Calculated properties

Crystal & Symmetry & System & Theory & Result \\
\hline
Lu2NbO5(OH) & P-1 & no spin & r2SCAN & E_form -3.16 eV/atom \\
Rb₃Co₂O₅ & Pm & - & r²SCAN+U & E_form -1.37 eV/atom \\
TiFeP & P-62m & - & r2SCAN & atomic volume 12.5 Å3/atom \\
ZrNbBe₂B₂ & P6₃/mmc & - & r2SCAN & G-modulus 193 GPa; Young's modulus of elasticity 439 GPa \\